We ran r²SCAN+rVV10 on PbPa2O6 (P-31m) and found that its ΔH_f is -3.19 eV per atom.